{"compound": "wurtzite gallium nitride", "space_group": "P63mc", "system": "complex of Mn incorporated on the Ga sublattice and Be incorporated on the Ga sublattice, charge +1, spin 1, about Cs symmetry, nucleus: Ga with 4 N at 1.93 to 2.02 Å, 3.2 Å from the atom with the most spin, mean of 2 alike", "method": "HSE06", "quadrupole coupling eQVzz/h of ⁶⁹Ga [MHz]": 23.0, "field-gradient asymmetry η": 0.20, "net spin on the atom (in its Voronoi cell) [electrons]": 0.007, "net s spin on the atom (in its PAW sphere) [electrons]": 0.003, "net p spin on the atom (in its PAW sphere) [electrons]": 0.005}
{"compound": "monoclinic gallium oxide", "system": "complex of Zn incorporated on the Ga sublattice and Zn incorporated on the Ga sublattice, charge -1, spin 1/2, on the Ga site with 4 O at a mean 1.84 Å and the Ga site with 4 O at a mean 1.84 Å, about Cs symmetry, nucleus: Ga with 6 O at 1.95 to 2.02 Å, 3.46 Å from the atom with the most spin", "method": "DD-PBE0 on HSE06 geometries", "quadrupole coupling eQVzz/h of ⁶⁹Ga [MHz]": -12.1, "net spin on the atom (in its Voronoi cell) [electrons]": -0.001}